Simulation summary

B2 LaMg (Pm-3m, cubic), spin-restricted / r2SCAN meta-GGA / bulk modulus B0 35 GPa
Pd2As (P-62m) / r2SCAN meta-GGA / bulk modulus B0 153 GPa